DFT results

When GaLaSrO4 [P212121] is calculated with r²SCAN, the magnetization M is 0.00 Bohr magnetons per atom.